Computed values

Task: estimate the r2SCAN result for Na4TeO5 [I4/m].
Answer: computed min. direct gap 2.71 eV